Computed values

When Sr2Pd2Ga [Immm, #71] is calculated with r2SCAN, the shortest Pd–Ga bond length is 2.58 Å and the shortest Sr–Pd bond length is 3.22 Å.

We ran r2SCAN on Li2CdPb [F-43m] and found that its plasma energy ħω_p is 2.91 eV, its Fermi-surface rms average of vF is 7.87 ×10⁵ m/s and its ρ0λ product is 50.8 ×10⁻¹⁶ Ω m².

When Y3MgC4 [Immm, #71] is calculated with r2SCAN, the cell volume per atom is 14.8 A^3/atom.

When Hf2Au [I4/mmm, #139] is calculated with r2SCAN, the absorptive part of the interband relative permittivity at 3 eV is 20 and the absorptive part of the interband relative permittivity at 5 eV is 6.8.

When Fr2NaInBr6 [Fm-3m, #225] is calculated with r²SCAN+rVV10, the compression modulus is 22 GPa.

We ran r2SCAN on skutterudite RhP3 and found that its mean atoms-in-molecules (AIM) basin volume for Rh is 15.7 Å^3 and its mean atoms-in-molecules (AIM) basin volume for P is 16.2 Å^3.

When CoGaAlO4 [P4122] is calculated with r²SCAN+U, the shortest Al–O bond length is 1.79 Å, the shortest Ga–O bond length is 1.97 Å and the shortest Co–O bond length is 2.08 Å.

When ordered TiIn0.8Ga0.2 [P4/mmm, #123] is calculated with r2SCAN, the compression modulus is 101 GPa.